First-principles data

Task: estimate the EAM (force field) result for tetragonal PdPtZr6 (I4/mmm, No. 139).
Answer: elastic constant C44 61.31 GPa, Poisson's ratio (Hill average) 0.406, longitudinal speed of sound in a polycrystal 4.301 km/s, transverse speed of sound in a polycrystal 1.710 km/s and elastic Debye temperature 207.4 K

Q: What does PET-OMAD-S (machine-learned potential) give for Nb8In (I4/mmm)?
A: The elastic constant C44 is 26.42 GPa, the Poisson's ratio (Hill average) is 0.417, the longitudinal speed of sound in a polycrystal is 4.471 km/s, the transverse speed of sound in a polycrystal is 1.687 km/s and the elastic Debye temperature is 217.4 K.

Task: estimate the SevenNet-l3i5+D3(BJ) (machine-learned potential) result for trigonal Br6Li2Pd (P-31m, No. 162).
Answer: elastic constant C44 3.48 GPa and Poisson's ratio (Hill average) 0.341

Q: What does PET-MAD-S 1.6+D3(BJ) (machine-learned potential) give for rhombohedral ordered ZnTe0.75Se0.25 (R-3m, No. 166)?
A: The elastic constant C44 is 9.36 GPa, the highest zone-centre vibration of the computed cell is 210.0 cm⁻¹, the energy of mixing from ZnTe and ZnSe in the R-3m structure is 7.786 meV/atom and the Poisson's ratio (Hill average) is 0.254.

Task: estimate the PET-OMAD-S (machine-learned potential) result for tetragonal As2Pd4Sc (P4_2/mnm, No. 136).
Answer: elastic constant C44 42.04 GPa, Poisson's ratio (Hill average) 0.429, longitudinal speed of sound in a polycrystal 4.343 km/s, transverse speed of sound in a polycrystal 1.528 km/s and elastic Debye temperature 203.9 K

Task: estimate the PET-OMat-S (machine-learned potential) result for rhombohedral CGeSi3 (R-3m, No. 166).
Answer: elastic constant C44 53.71 GPa, Poisson's ratio (Hill average) 0.221, longitudinal speed of sound in a polycrystal 7.210 km/s, transverse speed of sound in a polycrystal 4.317 km/s and elastic Debye temperature 549.0 K

Task: estimate the PBEsol result for Pt5PdCu4 (P4/mmm).
Answer: elastic constant C44 96.79 GPa, Poisson's ratio (Hill average) 0.367, longitudinal speed of sound in a polycrystal 4.431 km/s, transverse speed of sound in a polycrystal 2.031 km/s and elastic Debye temperature 285.7 K

Task: estimate the PET-MAD-S 1.6 (machine-learned potential) result for tetragonal CaPd2Sc2 (P4/mbm, No. 127).
Answer: elastic constant C44 21.90 GPa, Poisson's ratio (Hill average) 0.369, longitudinal speed of sound in a polycrystal 4.119 km/s, transverse speed of sound in a polycrystal 1.877 km/s and elastic Debye temperature 227.7 K

Task: estimate the MACE-MPA-0 (machine-learned potential) result for rhombohedral Au2InMg4 (R-3m, No. 166).
Answer: elastic constant C44 17.79 GPa, Poisson's ratio (Hill average) 0.332, longitudinal speed of sound in a polycrystal 3.150 km/s, transverse speed of sound in a polycrystal 1.581 km/s and elastic Debye temperature 191.9 K

Q: What does EAM (force field) give for tetragonal ordered W0.5Mo0.5Pd2 (P4/mmm, No. 123)?
A: The elastic constant C44 is 50.59 GPa, the Poisson's ratio (Hill average) is 0.403, the longitudinal speed of sound in a polycrystal is 3.880 km/s, the transverse speed of sound in a polycrystal is 1.563 km/s and the elastic Debye temperature is 209.4 K.

Task: estimate the PET-OMat-S (machine-learned potential) result for tetragonal CoNi2V3 (P4/mmm, No. 123).
Answer: elastic constant C44 119.4 GPa, Poisson's ratio (Hill average) 0.322, longitudinal speed of sound in a polycrystal 6.308 km/s, transverse speed of sound in a polycrystal 3.233 km/s and elastic Debye temperature 473.6 K

Q: What does PET-MAD-S 1.6 (machine-learned potential) give for tetragonal Hg2Te3Zn (I-4m2, No. 119)?
A: The elastic constant C44 is 22.53 GPa, the Poisson's ratio (Hill average) is 0.335, the longitudinal speed of sound in a polycrystal is 2.968 km/s, the transverse speed of sound in a polycrystal is 1.478 km/s and the elastic Debye temperature is 153.9 K.

Q: What does PET-OMat-S (machine-learned potential) give for tetragonal RuSi2V2 (P4/mbm, No. 127)?
A: The elastic constant C44 is 143.5 GPa, the highest zone-centre vibration of the computed cell is 483.9 cm⁻¹, the Poisson's ratio (Hill average) is 0.300, the longitudinal speed of sound in a polycrystal is 6.762 km/s, the transverse speed of sound in a polycrystal is 3.615 km/s and the elastic Debye temperature is 508.0 K.

Q: What does MACE-MPA-0 (machine-learned potential) give for tetragonal ordered Mg0.5Cd0.5Te (I-42d, No. 122)?
A: The elastic constant C44 is 17.30 GPa, the Poisson's ratio (Hill average) is 0.338, the longitudinal speed of sound in a polycrystal is 3.260 km/s, the transverse speed of sound in a polycrystal is 1.613 km/s and the elastic Debye temperature is 163.8 K.

Q: What does PET-OMat-S (machine-learned potential) give for V2Mo3Cr4 (P-3m1)?
A: The elastic constant C44 is 111.1 GPa, the Poisson's ratio (Hill average) is 0.322, the longitudinal speed of sound in a polycrystal is 6.546 km/s, the transverse speed of sound in a polycrystal is 3.357 km/s and the elastic Debye temperature is 471.5 K.

Task: estimate the PET-OMAD-S (machine-learned potential) result for tetragonal InIr4Y5 (P4/mmm, No. 123).
Answer: elastic constant C44 55.35 GPa, Poisson's ratio (Hill average) 0.345, longitudinal speed of sound in a polycrystal 3.707 km/s, transverse speed of sound in a polycrystal 1.805 km/s and elastic Debye temperature 219.9 K

Q: What does r2SCAN give for MgHgPb2P4 (I-4)?
A: The elastic constant C44 is 35.15 GPa, the Poisson's ratio (Hill average) is 0.301, the longitudinal speed of sound in a polycrystal is 3.885 km/s, the transverse speed of sound in a polycrystal is 2.072 km/s and the elastic Debye temperature is 230.5 K.

Q: What does PET-MAD-S 1.6+D3(BJ) (machine-learned potential) give for tetragonal ordered Ga0.2Al0.8As0.8Sb0.2 (I-4m2, No. 119)?
A: The elastic constant C44 is 49.42 GPa, the Poisson's ratio (Hill average) is 0.260, the Vickers hardness (empirical estimate) is 5.605 GPa, the longitudinal speed of sound in a polycrystal is 5.231 km/s, the transverse speed of sound in a polycrystal is 2.979 km/s and the elastic Debye temperature is 342.8 K.

Q: What does EAM (force field) give for tetragonal AlAu2Ti5 (I4/mmm, No. 139)?
A: The elastic constant C44 is 39.50 GPa, the Poisson's ratio (Hill average) is 0.387, the longitudinal speed of sound in a polycrystal is 4.169 km/s, the transverse speed of sound in a polycrystal is 1.788 km/s and the elastic Debye temperature is 229.9 K.

Task: estimate the PET-OMat-S (machine-learned potential) result for Li6NCl3 (P-3m1).
Answer: elastic constant C44 23.15 GPa, Poisson's ratio (Hill average) 0.222, longitudinal speed of sound in a polycrystal 6.233 km/s, transverse speed of sound in a polycrystal 3.727 km/s and elastic Debye temperature 503.5 K

Q: What does EAM (force field) give for trigonal Al2NiTi (P3m1, No. 156)?
A: The elastic constant C44 is 22.35 GPa, the Poisson's ratio (Hill average) is 0.338, the longitudinal speed of sound in a polycrystal is 5.297 km/s, the transverse speed of sound in a polycrystal is 2.622 km/s and the elastic Debye temperature is 349.8 K.

Q: What does MACE-MPA-0 (machine-learned potential) give for tetragonal N3Sc2Y (P4/nmm, No. 129)?
A: The elastic constant C44 is 153.7 GPa, the Poisson's ratio (Hill average) is 0.185, the longitudinal speed of sound in a polycrystal is 8.843 km/s, the transverse speed of sound in a polycrystal is 5.498 km/s and the elastic Debye temperature is 772.6 K.

Task: estimate the PET-OMat-S (machine-learned potential) result for orthorhombic NiRh3 (Fmmm, No. 69).
Answer: elastic constant C44 157.6 GPa, Poisson's ratio (Hill average) 0.280, longitudinal speed of sound in a polycrystal 5.883 km/s, transverse speed of sound in a polycrystal 3.254 km/s and elastic Debye temperature 455.3 K

Task: estimate the bond-order (force field) result for Cd6Se5Te (P31m).
Answer: elastic constant C44 12.70 GPa, Poisson's ratio (Hill average) 0.344, longitudinal speed of sound in a polycrystal 3.301 km/s, transverse speed of sound in a polycrystal 1.611 km/s and elastic Debye temperature 176.4 K

Task: estimate the PET-OMat-S (machine-learned potential) result for hexagonal BaGaPd (P6_3/mmc, No. 194).
Answer: elastic constant C44 10.75 GPa and Poisson's ratio (Hill average) 0.396

Q: What does MACE-MPA-0 (machine-learned potential) give for orthorhombic Co3Pt (Fmmm, No. 69)?
A: The elastic constant C44 is 134.9 GPa, the Poisson's ratio (Hill average) is 0.284, the longitudinal speed of sound in a polycrystal is 5.479 km/s, the transverse speed of sound in a polycrystal is 3.007 km/s and the elastic Debye temperature is 432.6 K.

Q: What does PET-OMat-S (machine-learned potential) give for La5PtZn4 (P4/mmm)?
A: The elastic constant C44 is 15.11 GPa, the Poisson's ratio (Hill average) is 0.357, the longitudinal speed of sound in a polycrystal is 3.105 km/s, the transverse speed of sound in a polycrystal is 1.464 km/s and the elastic Debye temperature is 164.9 K.

Task: estimate the r2SCAN result for cubic AgAuMgY (F-43m, No. 216).
Answer: elastic constant C44 18.26 GPa, Poisson's ratio (Hill average) 0.395, longitudinal speed of sound in a polycrystal 3.572 km/s, transverse speed of sound in a polycrystal 1.491 km/s and elastic Debye temperature 182.8 K

Q: What does PET-MAD-S 1.6+D3(BJ) (machine-learned potential) give for Ac2S2Te (P-3m1)?
A: The elastic constant C44 is 28.72 GPa, the Poisson's ratio (Hill average) is 0.330, the longitudinal speed of sound in a polycrystal is 3.311 km/s, the transverse speed of sound in a polycrystal is 1.668 km/s and the elastic Debye temperature is 174.9 K.

Q: What does PBEsol give for palmierite-type O8Sr3V2?
A: The elastic constant C44 is 31.33 GPa, the Poisson's ratio (Hill average) is 0.322, the longitudinal speed of sound in a polycrystal is 5.511 km/s, the transverse speed of sound in a polycrystal is 2.824 km/s and the elastic Debye temperature is 392.5 K.

Q: What does r2SCAN give for HP3-S2Si?
A: The elastic constant C44 is 36.68 GPa, the Poisson's ratio (Hill average) is 0.207, the longitudinal speed of sound in a polycrystal is 5.108 km/s, the transverse speed of sound in a polycrystal is 3.106 km/s and the elastic Debye temperature is 363.0 K.

Task: estimate the MACE-MPA-0 (machine-learned potential) result for rhombohedral Co4Cu2Ni (R3m, No. 160).
Answer: elastic constant C44 72.65 GPa, Poisson's ratio (Hill average) 0.296, longitudinal speed of sound in a polycrystal 5.843 km/s, transverse speed of sound in a polycrystal 3.146 km/s and elastic Debye temperature 467.1 K